HSE06 gives Ge3C in P-3m1, No. 164 (remark: doubtful: it includes the strain energy of another functional's geometry) a formation energy of 0.59 eV/atom.
r2SCAN gives Y4SbS3 in I4/mmm, No. 139 a formation energy of -2.00 eV/atom.
SOGGA gives KScS2 in R-3m, No. 166 a formation energy of -1.76 eV/atom.
LDA gives Ti2NAs in R3m a formation energy of -1.56 eV/atom.
LAK gives BaAuCuGe2 in I-4m2, No. 119 a formation energy of -0.36 eV/atom.
HSE06 predicts that KVI3 in P63/mmc, No. 194 (remark: not the ground state) has a formation energy of -1.37 eV/atom.
PBEsol gives Cs2InGaSe4 in C2, No. 5 a formation energy of -0.93 eV/atom.
PBEsol predicts that Sr2AuP in R3m, No. 160 has a formation energy of -0.80 eV/atom.
MS2 predicts that HfZr2TiN4 in Pmm2 has a formation energy of -1.78 eV/atom.
HSE06 gives V6RhSi in Pm-3 a formation energy of -0.46 eV/atom.
PBEsol predicts that ScPt2Sn in P63/mmc, No. 194 has a formation energy of -0.96 eV/atom.
r2SCAN predicts that Au2ZnAsS4 in I-42m has a formation energy of -0.10 eV/atom.
LDA predicts that BaAu2 in P6/mmm has a formation energy of -0.65 eV/atom.
PBEsol predicts that Co4HfZrGe4 in Cmmm has a formation energy of -0.53 eV/atom.
MACE-MPA-0 (machine-learned potential) gives half-Heusler MnCoTe a formation energy of -0.09 eV/atom.
optB86b-vdW predicts that ZrVRu2 in P4/mmm, No. 123 has a formation energy of -0.35 eV/atom.